Ta impurity at the Σ9 (114)[11̄0] symmetric tilt grain boundary in face-centered cubic Cu, Γ = 1/1.08 atoms/nm²; RPBE (remark: the same calculation in r2SCAN missed its lab check); E_seg at the most favorable segregation site, relative to a substitutional site in bulk Cu (negative if bound): -0.45 eV